Simulation summary

B3 Ir7 Sn4 (space group P6_3/m) was studied in DFT-r2SCAN, where its absorptive part of the interband relative permittivity at 3 eV equals 13 and its absorptive part of the interband relative permittivity at 5 eV equals 13.
Sb1 Se6 Tl5 (space group C2/m) was studied in r2SCAN+rVV10, where its absorptive part of the interband relative permittivity at 0.5 eV equals 26, its absorptive part of the interband relative permittivity at 0.75 eV equals 48, its absorptive part of the interband relative permittivity at 1 eV equals 26, its absorptive part of the interband relative permittivity at 1.25 eV equals 13, its absorptive part of the interband relative permittivity at 1.5 eV equals 8.0 and its absorptive part of the interband relative permittivity at 2 eV equals 17.